Simulation summary

PBE+D3(BJ) gives 1T-PtS2 (P-3m1) (at the lattice parameters of PtSe2) a lowest Γ-point phonon frequency excluding acoustic modes (imaginary reported as negative) of 251.0 cm-1.